single Ru adatom at a type-A step edge (square microfacet) of Au(111)
functional: transition-state theory on RPBE with r2SCAN+rVV10's prefactor
remark: the same calculation in r2SCAN+rVV10 missed its lab check on barriers; the adatom is metastable, as it's lower once it enters or rearranges the surface; the prefactor is assumed, and may be tenfold off; only a scale, as the barrier is under 3 kT
exchange rate per path for step descent at 25 °C: 1.9e+12 s⁻¹
exchange rate per path for step descent at 100 °C: 1.9e+12 s⁻¹
exchange rate per path for step descent at 250 °C: 2e+12 s⁻¹
exchange rate per path for step descent at 400 °C: 2.1e+12 s⁻¹